Computed values

According to RPBE//rev-vdW-DF2, the reaction CO2* → CO* + O* on Rh(211) precovered with 9.4 CO per nm² (1.07 nm² cell) (remark: not checked against measurements) has an energy of reaction with all species adsorbed separately of 1.39 eV.

According to rev-vdW-DF2//r²SCAN+rVV10, the reaction O-H* + O-Fe(iPr-amd)* → (O)2Fe* + HiPr-amd (later ligand exchange; following O-H* + Fe(iPr-amd)2 → O-Fe(iPr-amd)* + HiPr-amd; the grafted Fe is bonded to one O of the surface; iPr-amd = N,N'-diisopropylacetamidinato) on amorphous SiO2 surface with an OH density of 4.1 nm⁻² (1.45 nm² cell) (remark: not checked against measurements; one patch of a glass that a learned potential made) has a ΔE_r at the best site identified, products at infinite separation of 1.24 eV.

According to RPBE//r²SCAN+rVV10, the reaction AlMe3 → AlMe2* + Me* (dissociative adsorption) on Ge(100)-p(2×2) with tilted dimers and no adsorbates (1.28 nm² cell) (remark: not checked against measurements) has a ΔE_rxn from the separated reactants to the product of -0.89 eV and an E(product, best site found) − E(separated reactants) of -0.87 eV.

According to optB88-vdW//rev-vdW-DF2, the reaction HfHCp(NH)Cl* → HfHCpCl* + NH* on Hf/N-terminated HfN(100) (remark: this method puts whole depositions too far uphill) has an energy of reaction with all species adsorbed separately of 1.40 eV.

According to r²SCAN+rVV10//rev-vdW-DF2, the reaction CCCHCHO* → CCCHCO* + H* on Ir(100) (remark: not checked against measurements) has an energy of reaction with all species adsorbed separately of -0.30 eV.

According to r²SCAN+rVV10, the reaction Si-Si + HBr → Si-Br + H-Si of one molecule with one Si-Si bond in hydrogenated amorphous silicon, with 10% H (modelled as H12Si108) (at one 2.31 Å bond picked as typical, with the attacked Si bonded to 4 Si, and the leaving Si to 4 Si at angles of 100°, 103° and 109° to the bond) (remark: this method missed its lab check on reaction energies; a learned potential made the glass; other bonds change too; some cells of the glass have a lower form; the molecule splits at another bond first; the attacked bond doesn't fully break) has a reaction energy relative to the gas-phase molecule and the pristine glass (negative = exothermic) of 2.21 eV.

At the rev-vdW-DF2 level, the reaction CH3C(CH)O* → CH2C(CH)O* + H* on Al/Ru-terminated RuAl(110) (remark: not checked against measurements) shows an energy of reaction with all species adsorbed separately of -0.03 eV.

According to RPBE//rev-vdW-DF2, the reaction CH3CH2OH* → CH3CHOH* + H* on Ru(0001) precovered with 1.3 DMPD per nm² (1.59 nm² cell, dmpd: 2,4-dimethylpentadienyl) (remark: not checked against measurements) has an energy of reaction with all species adsorbed separately of 0.16 eV.

At the rev-vdW-DF2 level, the reaction Ni(acac)2* → Ni(acac)* + acac* on Al-terminated NiAl(100) (acac: acetylacetonate) (remark: this method puts whole depositions too far uphill) shows an energy of reaction with all species adsorbed separately of -0.80 eV.

At the PBE0-D3(BJ) on r²SCAN+rVV10 geometries level, the reaction Si-O + HCl → Si-Cl + H-O of one molecule with one Si-O bond in BPSG with an atomic ratio B:P:Si = 3:2:14 (modeled as Si28B6P4O75) (at one 1.61 Å bond picked as typical, with the attacked Si bonded to 4 O, and the leaving O to 2 Si at an angle of 147° to the bond) (remark: the same calculation in r2SCAN+rVV10 missed its lab check on reaction energies; the glass is a bond-switching model) shows a reaction energy relative to the gas-phase molecule and the pristine glass (negative = exothermic) of 1.26 eV.

At the rev-vdW-DF2 level, the reaction CH3OH* → CH3O* + H* on Mo/Si-terminated tetragonal MoSi2(110) (remark: not checked against measurements) shows an energy of reaction with all species adsorbed separately of -0.34 eV.

According to r²SCAN+rVV10//rev-vdW-DF2, the elementary step HCOOH* → CHOH* + O* over Mo(321) in the presence of 1.2 adsorbed PhEt molecules per nm² (1.67 nm² cell, PhEt: ethylbenzene) (remark: not checked against measurements) has an energy of reaction with all species adsorbed separately of -1.18 eV.

According to r²SCAN+rVV10//rev-vdW-DF2, the step Al(C2H5)3* → Al(C2H5)2* + C2H5* on the (001) surface of η2-CuAl (b < c < a) with Al/Cu termination (remark: this method puts whole depositions too far uphill) has an energy of reaction with all species adsorbed separately of -0.27 eV.

According to HSE06-D3(BJ)//r²SCAN+rVV10, the etch step (*Ge)2(*SiH)Ge• + SF4(g) → (*Ge)2(*SiH)GeF + SF3(g) (the dangling bond taking F from SF4) on Si0.5Ge0.5(100)-(2×1), with one H on each dimer atom (1.22 nm² cell) (remark: not checked against measurements; its electronic state is in doubt; one random arrangement of the alloy) has a ΔE_rxn from isolated reactants to adsorbed products (before desorption) of -0.90 eV.

At the optB88-vdW//rev-vdW-DF2 level, the reaction CH3CH2CH2* → CH3CHCH2* + H* on Al/Cu-terminated θ-CuAl2(101) (remark: not checked against measurements) shows an energy of reaction with all species adsorbed separately of 0.66 eV.